Simulation summary

1. a shorted capacitor of tetragonal (P4mm) BaTiO3 (001) between Au(001) electrodes, 17 cation planes thick, ending in TiO2, fcc Au strained to fit the film, abrupt single-domain model: HSE06 band edges on the r2SCAN+rVV10 line-up (remark: this method missed its lab check; sensitive to the k-mesh; carriers spilled into the film in r2SCAN+rVV10, so barriers and fields reflect a pinned band edge, not the interface) electron barrier height for polarization directed away from the interface 0.31 eV, electron injection barrier at the electrode to which the polarization points 0.14 eV, hole barrier height for polarization directed away from the interface 3.00 eV, φ_Bp at the interface where P points from the film into the electrode 3.16 eV
2. beta-Si3N4 in P63/m, Ti on Si's site, charge -1, spin 1/2, about Cs symmetry, nucleus: Si with 4 N at 1.67 to 1.76 Å, 2.97 Å from the atom with the most spin: HSE ∫(ρ↑ − ρ↓) dV over the atom's Voronoi cell 0.006 electrons, s-orbital spin population in the atom's PAW sphere 0.003 electrons, site-projected net spin of p character (PAW sphere) 0.002 electrons, d-orbital spin population in the atom's PAW sphere 0.001 electrons
3. NH3 adlayer on the Sc/Si-terminated ScSi(010) surface (c < a < b), 1.16 nm² cell: harmonic free energies on r2SCAN+rVV10//rev-vdW-DF2 (remark: not checked against measurements; rough, and ignores reactions) coverage in equilibrium with 10 Pa of NH3 at 200 °C 0.9 per nm², coverage in equilibrium with 10 Pa of NH3 at 300 °C 0.0 per nm², coverage in equilibrium with 10 Pa of NH3 at 400 °C 0.0 per nm²
4. clean GaP(001)-2×4 with mixed dimers, reaction InCH3(g) → InCH3* (adsorption of a growth species), 2.36 nm² cell: r2SCAN+rVV10 (remark: a bond of the slab itself opens) shortest bond from the adsorbed In to the surface's Ga 2.61 Å
5. a free-standing (100) film of 6 cation layers cut from polar orthorhombic (Pca21) HfO2, polar axis c, with 2 NH3 taken up on each face per 25 Å² cell: LDA on r2SCAN+rVV10 geometries (remark: not checked against measurements; it may have no barrier to the lower form; sensitive to the arrangement of H; only metastable) absolute electrostatic potential energy difference between the vacuum regions on either side of the slab 0.00 eV
6. amorphous oxide of In and Ga in the atomic ratio 1:1, In atom (bonded to 6 O at 2.04 to 2.40 Å), defect-free, quenched sample 2: r²SCAN (remark: such values missed their lab check, which had only other elements; a learned potential made the glass) ¹¹⁵In quadrupolar coupling constant C_Q -349 MHz, electric field gradient asymmetry parameter 0.42
7. interstitial Be in amorphous SiO2, charge +2, Fermi level at mid-gap, mean over cells' lowest sites: HSE06 on r2SCAN geometries (remark: not checked against measurements; a learned potential made the glass) solution energy relative to an isolated Be atom -3.12 eV
8. amorphous In-Ga-Zn oxide (In:Ga:Zn = 3:1:2), O atom (bonded to 1 In and 3 Zn; 2.80 Å from the defect) at an O vacancy (charge +2; the missing O was bonded to 1 In, 1 Ga and 2 Zn; nearest metals Ga at 1.9 Å, In at 2.4 Å, Zn at 2.4 Å, Zn at 2.9 Å and Zn at 3.0 Å): LAK on r2SCAN geometries (remark: such values missed their lab check; a learned potential made the glass; includes a lasting rearrangement of the glass) C_Q(¹⁷O) -2.51 MHz
9. amorphous In-Ga-Zn oxide (In:Ga:Zn = 2:1:1), O atom (bonded to 2 In and 2 Zn; 2.44 Å from the defect) at an O vacancy (charge +2; the missing O was bonded to 2 In, 1 Ga and 1 Zn; nearest metals Zn at 2.2 Å, Ga at 2.4 Å, In at 2.4 Å, In at 2.6 Å and Zn at 3.5 Å): r²SCAN (remark: such values missed their lab check; a learned potential made the glass) C_Q(¹⁷O) 2.26 MHz, electric field gradient asymmetry parameter 0.73
10. the reaction BOC(CH3)(CHC(CH3)(O))* → acac* + B* on Ir(211), acac: acetylacetonate: optB88-vdW//rev-vdW-DF2 (remark: the same calculation in rev-vdW-DF2 missed its lab check) intrinsic activation energy of the surface step, from the adsorbed reactant 1.13 eV
11. bare (0001) face of ruthenium, reaction AlMe2(OiPr) → AlMe(OiPr)* + Me* (AlMe2(OiPr) = isopropoxodimethylaluminium) at a full inhibitor layer of acetic acid (bound by AcOH → C2H3O2* + ½ H2; 7.6 per nm²), less one molecule per cell,, 1.57 nm² cell, gas at 10 Pa: transition-state theory on rev-vdW-DF2//r2SCAN+rVV10 (remark: not checked against measurements; from a constrained structure, not a true saddle; with estimated vibrations) log k (base 10, k in s⁻¹) for the surface reaction from the adsorbed state at 250 °C 4.4
12. gas-phase DEA channel Rh(OAc)3 + e⁻ → Rh(OAc)2⁻ + OAc: B2GP-PLYP-D3(BJ)//ωB97X-D3(BJ) (remark: not checked against measurements) thermodynamic threshold energy at 0 K 1.29 eV
13. amorphous multicomponent oxide with In, Ga and Zn cations in a mole ratio of 1:1:4, H atom (neighbours Zn at 1.64 Å (which has 3 O), Zn at 1.78 Å (4 O); nearest O at 2.49 and 2.57 Å) at interstitial H (charge -1; as H on metal; nearest metals Zn at 1.6 Å, Zn at 1.8 Å, In at 2.9 Å, Zn at 3.0 Å and In at 3.3 Å): HSE06 on r2SCAN geometries (remark: such values missed their lab check, which had only other elements; a learned potential made the glass; usually not the lowest form at this charge) ²H quadrupole coupling C_Q (eQV_zz/h) 0.063 MHz, electric field gradient asymmetry parameter 0.40
14. atomically smooth, adsorbate-free Al-terminated Al8Mo3(001) in the C2/m structure, cut with its top layer 1.16 Å above the next (Mo) layer, primitive surface cell, cell with β = 101°: r2SCAN + Boltzmann transport (remark: this method missed its lab check on pure metals) fraction of drift momentum lost in surface scattering, 1 - p (0 if specular) 0.142, Δρ·d per surface, thick-film limit, averaged over current directions 147.70 μΩ cm nm, one surface's contribution to (ρ − ρ_0)d in a thick film with current along [010] 126.85 μΩ cm nm, one surface's contribution to (ρ − ρ_0)d in a thick film with current along [100] 170.80 μΩ cm nm, complement of the specularity parameter, 1 - p, before structural relaxation (0 for specular scattering) 0.142, resistivity size-effect coefficient per surface, Δρ × t, thick-film limit, diffuse limit (p = 0) 1043.03 μΩ cm nm
15. bare (110) face of molybdenum, bis(ethylcyclopentadienyl)ruthenium adsorbed on a full inhibitor layer of butylphosphonic acid (bound by BuPO3H2 → PC4H10O3* + ½ H2; 5.9 per nm²), less one molecule per cell,, 1.54 nm² cell: r2SCAN+rVV10 (remark: the reference layer relaxed to a lower form) nearest-neighbor distance from the molecule's C to inhibitor H 2.49 Å, precursor Ru height above the top non-hydrogen atom of the undisturbed layer 2.7 Å, net Bader charge of the adsorbed molecule 0.01 e
16. amorphous multicomponent oxide with In, Ga and Zn cations in a mole ratio of 2:1:2, metal atom (of those within 4 Å) whose 1s level changes most at interstitial H (charge +1): r2SCAN ΔSCF (remark: not checked against measurements; a learned potential made the glass; without the cell's charged background, about 0.2 eV higher per unit of positive charge; some sites aren't minima in HSE06; some sites include a lasting rearrangement of the glass) average Zn 2p binding energy shift for 7 sites occupied by Zn, with respect to the Zn average in the defect-free film 0.01 eV, lower end of the range of Zn 2p binding-energy shifts ΔE_b at 7 Zn sites (zero at the Zn mean of the film without defects) -0.41 eV, Zn 2p BE shift vs. the defect-free film's Zn mean (highest of 7 sites occupied by Zn) 0.22 eV
17. wurtzite AlN with Ca on 8.33% of the cation sites and Zr on 8.33% of the cation sites, (0001) film at 0% biaxial strain, one quasi-random Al40Ca4Zr4N48 cell: DFT-LDA (remark: not checked against measurements) static dielectric constant in the c-plane, strain-clamped 9.38, static dielectric constant along c at fixed strain 11.83
18. reaction Ta(NH3)Cp(CO)* → Ta(NH2)Cp(CO)* + H* on N-terminated ε-TaN(10-11): harmonic transition-state theory on optB88-vdW//rev-vdW-DF2 (remark: the same calculation in rev-vdW-DF2 missed its lab check on barriers; the barrier may be far too high, as the path may not begin at the reactant's lowest pose) decadic logarithm of the forward rate coefficient in s⁻¹ at 200 °C 5.7, decadic logarithm of the forward rate coefficient in s⁻¹ at 300 °C 7.1, decadic logarithm of the forward rate coefficient in s⁻¹ at 400 °C 8.1, log10 of the reverse rate coefficient in s⁻¹ per surface site at 300 °C, for unit coverages of the reacting species -7.3
19. amorphous oxide of Ga and Zn in the atomic ratio 1:2, Ga atom (with a share of the trapped electrons; neighbours O at 1.88, 1.90 and 1.97 Å; nearest metal Zn at 2.39 Å; 3.44 Å from the defect) at an O vacancy holding one H (charge -1; as H on metal; the missing O was bonded to 2 Ga and 2 Zn; nearest metals Ga at 1.8 Å, Zn at 2.6 Å, Zn at 2.8 Å, Zn at 3.3 Å and Zn at 3.4 Å): HSE06 on r2SCAN geometries (remark: such values missed their lab check; a learned potential made the glass; metals trap two of the electrons, and in HSE06 such forms are almost never as stable as charge +1; includes a lasting rearrangement of the glass) ⁷¹Ga C_Q -25.6 MHz, electric field gradient asymmetry parameter 0.61
20. bare (110) face of tungsten, reaction Hf(MeCp)2Me(OMe) → C14H19HfO* + H* (by C-H scission; Hf(MeCp)2Me(OMe) = methoxo(methyl)bis(methylcyclopentadienyl)hafnium) at a full inhibitor layer of acetylacetone (enol) (bound by Hacac → C5H7O2* + ½ H2; 2.7 per nm²), 1.48 nm² cell: optB88-vdW//r2SCAN+rVV10 (remark: not checked against measurements; an unconfirmed saddle) TS energy relative to separated reactants 1.03 eV, activation energy E_a referenced to the adsorbed state 2.01 eV, inhibitor-induced shift in transition-state energy (inhibited minus uninhibited surface, each at its best site) 3.27 eV
21. a-InGaZnO4 (cooling rate 270 K/ps), In atom (with a share of the trapped electrons; neighbours O at 2.10, 2.19, 2.19 and 2.20 Å; nearest metal In at 2.80 Å; 3.04 Å from the defect) at interstitial H (charge -1; as a hydroxyl; nearest metals Zn at 2.5 Å, In at 2.7 Å, Ga at 2.9 Å, In at 3.0 Å and In at 3.0 Å): LAK on r2SCAN geometries (remark: such values missed their lab check, which had only other elements; a learned potential made the glass; it may ionize in a larger cell; metals trap two of the electrons, and in HSE06 such forms are almost never as stable as charge +1) ¹¹⁵In quadrupolar coupling constant C_Q 261 MHz, electric field gradient asymmetry parameter 0.78
22. alpha-quartz silicon(IV) oxide, Ge_Si-V_O complex, charge +1, spin 1/2, about C1 symmetry, nucleus: O with 1 Si at 1.61 Å and 1 Ge at 1.75 Å, 1.75 Å from the atom with the most spin, the 3rd highest in isotropic coupling's size of 3 such: r2SCAN on HSE06 geometries (remark: this charge is never the stable one; in a test radical the isotropic part was over 25% off the all-electron value) isotropic hyperfine parameter a for ¹⁷O -45.6 MHz, uniaxial hyperfine constant b of the oxygen-17 nucleus (A∥ = a + 2b) -22.8 MHz
23. hydroxylated α-Al2O3(0001), with 15.3 bridging OH per nm², band of the Al-O stretch of OH bonded to two Al (the lower in wavenumber of 2 such; 2 modes per cell) at the reacting site after the step O-H* + MoOCl4 → O-MoOCl3* + HCl, 1.4 nm² cell: GGA-PBEsol (remark: not checked against measurements; the product may have lower forms; less sure, as it couples to atoms that were held; rough, from few k-points) I_IR per cell (in-plane, x + y) 350 km/mol
24. the reaction Co(PF2)* → Co* + PF2* on Al/Co-terminated CoAl(110): harmonic transition-state theory on RPBE//rev-vdW-DF2 decadic logarithm of the forward rate coefficient in s⁻¹ at 200 °C 11.8, decadic logarithm of the forward rate coefficient in s⁻¹ at 300 °C 11.9, decadic logarithm of the forward rate coefficient in s⁻¹ at 400 °C 12.0
25. gas-phase dissociative ionization e⁻ + ZrMe3 → ZrMe2 + CH3⁺ + 2 e⁻: B2GP-PLYP-D3(BJ)//ωB97X-D3(BJ) (remark: not checked against measurements; a ground state's spin is unsure) thermodynamic threshold energy at 0 K 12.94 eV
26. BPSG with an atomic ratio B:P:Si = 3:2:14 (modeled as Si28B6P4O75), reaction P-O + NH3 → P-NH2 + H-O of one molecule with one P-O bond, at one 1.56 Å bond picked for a low transition state, with the attacked P bonded to 4 O, and the leaving O to 1 B and 1 P at an angle of 110° to the bond, before the molecule comes: r2SCAN+rVV10 (remark: the glass is a bond-switching model) QTAIM charge of the attacked P center 3.74 e, net Bader charge on the departing O -1.58 e
27. thermal ALD recipe for TaSi2 on silicon-terminated TaSi2(10-12) with Ta(N(CH3)2)5 dosed before SiH3Cl, doses: 10 Pa for 2 s then 100 Pa for 10 s, with 5 s purges: a mean-field microkinetic model on r2SCAN+rVV10//rev-vdW-DF2 (worse than guessing on published processes) (remark: this model missed its lab check; the model has no sink for the precursor's carbon, so any that stays limits growth; saturation is unsure, as dense layers rebuild the surface; no growth of TaSi2, with solid SiC favoured; that may be false, as this functional puts deposition too far uphill) net number of Si atoms deposited per unit area per cycle at 300 °C 0.00 atoms/nm², net number of Ta atoms deposited per unit area per cycle at 300 °C 0.00 atoms/nm²
28. gaseous MnI(CO)⁻, quartet, anion of: carbonyliodomanganese: ωB97X-D3(BJ) Mn–I distance 2.599 Å, Mn–C distance 1.788 Å, C–Mn–I angle 180 degrees
29. wurtzite AlN alloyed with Nd at 4.17% of the cation sites, stress-free, one quasi-random Al46Nd2N48 cell: r²SCAN (remark: not checked against measurements) unit-cell edge length a 3.141 Å, lattice constant c 5.028 Å
30. germanium-I, Ga_Ge-V_Ge complex, net spin 1 μB at charge -2 and 0 μB at charge -3: HISS (remark: such values missed their lab check) relaxation energy in charge state -2, from the equilibrium geometry of charge state -3 0.10 eV, Huang–Rhys factor for lattice relaxation after the charge-state change -3 → -2, evaluated in charge state -2 8.7, energy of the effective phonon mode at charge -2, 1D configuration coordinate for the -2/-3 transition 12 meV, relaxation energy in charge state -3, from the equilibrium geometry of charge state -2 0.19 eV, Huang–Rhys factor for lattice relaxation after the charge-state change -2 → -3, evaluated in charge state -3 14, energy of the effective phonon mode at charge -3, 1D configuration coordinate for the -2/-3 transition 13 meV
31. bare (111) face of copper, reaction Hf(NEtMe)4 → C12H31HfN4* + H* (by C-H scission; Hf(NEtMe)4 = tetrakis(ethylmethylamido)hafnium) at a full inhibitor layer of acetic acid (bound by AcOH → C2H3O2* + ½ H2; 6.7 per nm²), less one molecule per cell,, 1.48 nm² cell: optB88-vdW//r2SCAN+rVV10 (remark: not checked against measurements; a product has no bond to the surface, and might desorb; the inhibitors move aside, over an unknown barrier) energy of the adsorbed products relative to the separated reactants -0.22 eV
32. diffusion of the Co self-interstitial along the coincidence interface of B20 CoSi(001) with bcc Ta(110), matched at 6:15 surface cells, rotated by 1°, Ta strained by 2.7% and -3.2%: RPBE (remark: the same calculation in r2SCAN missed its lab check; an idealized interface; not relaxed in its magnetic state; the interface was relaxed in a higher electronic state) point-defect segregation energy from bulk CoSi (negative if exothermic) -4.02 eV